Simulation summary

Calculations on monoclinic NaCa4Mg2ScS8 (space group C2/m) with r²SCAN yield a binding energy of a hydrogen-like donor of 74.9 meV, an orbital radius of a hydrogen-like donor of 7.4 Å and a static permittivity that screens a point charge of 13.1.

With r²SCAN, we obtain for Ga9Al7O24 (space group Pm) a binding energy of a hydrogen-like donor of 62.9 meV, an orbital radius of a hydrogen-like donor of 11.7 Å and a static permittivity that screens a point charge of 9.7.

Calculations on monoclinic ordered HgAl2Sn0.5Si0.5As4 (space group C2) with r²SCAN+rVV10 yield a binding energy of a hydrogen-like donor of 6.1 meV, an orbital radius of a hydrogen-like donor of 82.9 Å and a static permittivity that screens a point charge of 14.1.

Calculations on orthorhombic MgSn2O3 (space group Pnma) with r²SCAN yield a binding energy of a hydrogen-like donor of 26.8 meV, an orbital radius of a hydrogen-like donor of 16.7 Å and a static permittivity that screens a point charge of 15.9.

With r²SCAN+rVV10, we obtain for trigonal Mg9Si2Te12 (space group P-31m) a binding energy of a hydrogen-like donor of 18.0 meV, an orbital radius of a hydrogen-like donor of 24.3 Å and a static permittivity that screens a point charge of 16.4.

Calculations on K3Bi3SnS8 (space group R-3m) with r²SCAN+rVV10 yield a binding energy of a hydrogen-like donor of 23.3 meV, an orbital radius of a hydrogen-like donor of 15.2 Å and a static permittivity that screens a point charge of 21.1.

Calculations on cubic Bi2CdSe4 (space group Fd-3m) with r²SCAN+rVV10 yield a binding energy of a hydrogen-like donor of 3.4 meV, an orbital radius of a hydrogen-like donor of 87.6 Å and a static permittivity that screens a point charge of 24.3.

With r²SCAN, we obtain for tetragonal Hg3BeS4 (space group I-42m) a binding energy of a hydrogen-like donor of 4.3 meV, an orbital radius of a hydrogen-like donor of 86.0 Å and a static permittivity that screens a point charge of 19.3.